Crystal	Symmetry	System	Method	Remark	Result
AcAs	Fm-3m	-	DFT (r2SCAN)	-	r2SCAN high-frequency relative permittivity 13.86
RuGa2	Fddd	-	DFT (r2SCAN)	-	density 9.51 g/cm³; E_compound − E_competing phases -66 meV per atom; atomization energy per atom 4.43 eV/atom
NaLiCd2Al2F12	P312	-	r2SCAN+rVV10	-	V/N 12 A^3/atom
lead monoxide	P4/nmm	(001) surface plane	DFT (r2SCAN)	-	VBM depth below vacuum 4.4 eV
AsPS3	P21/c	(010) surface, against: water	HSE06, as a correction to r2SCAN+rVV10	-	HSE06 ionisation potential (IP) 6.25 eV; EA (HSE06) 3.43 eV
Bi2Se2S	Pnma	-	r2SCAN+rVV10	-	hydrogenic acceptor ionization energy E_A 7.3 meV; a_B* of a hydrogen-like acceptor 19.3 Å; E_b (hydrogenic donor) 1.8 meV; donor Bohr radius 77.0 Å; effective static dielectric constant seen by a point charge 52.5
K2VTe3O12	R-3m	-	r2SCAN+rVV10	the magnetic order is undecided	largest local moment 0.74 Bohr magnetons; magnetisation μ_0M 0.05 T; E(lowest non-FM order) − E(FM) -2 meV per magnetic atom
NaLa3Tl4	Im-3m	-	DFT (r2SCAN)	-	calculated bandgap 0.0 eV
Sr2ZrGeO6	I4/m	hydrogen at an interstitial site (H_i)	SCAN	in a cell of 20 atoms	binding energy of an extra hydrogen atom to the host lattice -2.70 eV; ΔV_rel(H_i) 15.3 Å³
AgNb2Se4	Cmce	-	DFT (r2SCAN)	-	largest local moment 0.33 Bohr magnetons; magnetisation μ_0M 0.00 T; E(lowest non-FM order) − E(FM) -19 meV per magnetic atom
HZO	P-1	-	hybrid DFT (HSE06)	-	calculated bandgap 6.1 eV
AgPS3	P4_2/mnm	-	r2SCAN+rVV10	-	E_compound − E_competing phases 21 meV per atom